Calculations on LiVOsSn (F-43m, #216) with LDA (VWN) (remark: doubtful: the gap is so narrow that the bands may be crossed or inverted) yield a calculated bandgap of 0.10 eV.